{"compound": "Cd2CrO4", "space_group": "Fd-3m", "method": "r²SCAN+U", "mean atomic volume [Å3/atom]": 12.6}
{"compound": "PbScO(BO₃)", "space_group": "P2₁/m", "method": "r²SCAN", "mean atomic volume [Å3/atom]": 12.9}